{"formula": "(OH + H)/Si₀.₅Ge₀.₅(100) (Si–OH and Ge–H on each dimer, alternate sides of the row)", "case": "F atom (bonded to B; one of 3 alike) of intact adsorbed BF3, coverage 0.82 per nm²", "xc": "r2SCAN+rVV10", "remark": "one random arrangement of the alloy", "fluorine–boron bond length [Å]": 1.37, "vertical position with respect to the top non-H surface atom prior to adsorption [Å]": -0.2}